Calculated properties

[r2SCAN meta-GGA] a fault with a vector of about [0.58 -0.66 0.5], which began as the Rh-rich antiphase boundary on (2 1 0) with displacement vector 1/2[1 -1 1] in CsCl-type RhAl (remark: it slid to another displacement vector as it relaxed): largest interstitial void radius (void center to nearest nucleus) = 1.84 Å
[r2SCAN meta-GGA] Σ3 (11-1)/(-1-15)[1-10] asymmetric tilt grain boundary in L12 Al3Sc: largest interstitial void radius, measured to the nearest nucleus = 2.20 Å